amorphous InGaZnO4, O atom (bonded to 1 In, 1 Ga and 2 Zn; to 1 In and 2 Zn without the defect; 3.94 Å from the defect) at interstitial H (charge -1; as a hydroxyl; nearest metals Ga at 2.5 Å, Ga at 2.5 Å, Ga at 2.8 Å, Ga at 2.9 Å and In at 3.0 Å) by r²SCAN (remark: such values missed their lab check; a learned potential made the glass; metals trap two of the electrons, and in HSE06 such forms are almost never as stable as charge +1; includes a lasting rearrangement of the glass) -> ¹⁷O C_Q -3.65 MHz, electric field gradient asymmetry parameter 0.43